At the PBEsol on HSE06 geometries level, Mg on Si's site next to interstitial H in α-quartz SiO2 (space group P3221) (charge 0, spin 1/2, about C1 symmetry, nucleus: Si with 4 O at 1.61 Å, 1.61 Å from the atom with the most spin) (remark: the isotropic part lacks core polarization) shows a ²⁹Si isotropic hyperfine coupling constant of 17.0 MHz and a ²⁹Si anisotropic hyperfine parameter b (with A∥ = a + 2b) of 0.72 MHz.
According to HSE06 (relaxed in HSE06), O interstitial in low-density amorphous InGaZnO$_4$ (5.53 g/cm³) (at a site where it rests at charge 0 as a peroxide ion, with O bonded to Zn at 1.89 Å, In at 2.10 Å, and O bonded to Ga at 1.88 Å, Zn at 2.13 Å) (remark: a learned potential made the glass; not checked against measurements, and a related check on crystals missed; one site in one model; includes a lasting rearrangement of the glass) has an effective U of the defect of -0.66 eV.